Crystal, Space group, Theory, Average volume per atom [Å³/atom]
orthorhombic Hg3Ra5Sb, "Cmcm, #63", r2SCAN+D4, 42.5
monoclinic HfCu2I6, "Pc, #7", r2SCAN+rVV10, 35.2
CaY3CuAu3Si4, P-6m2, r2SCAN, 20.5
hexagonal V3NiCsO9, "P-6c2, #188", r2SCAN, 16.3
triclinic PdEr6Cl10, "P-1, #2", r2SCAN+rVV10, 26.4
tetragonal ZnMgTe2, "P-4m2, #115", r2SCAN+rVV10, 30.7
rhombohedral Sn2Co3Zr2, "R3m, #160", r2SCAN, 16.9
tetragonal MnSiAsSe, "I4/m, #87", r2SCAN, 26.0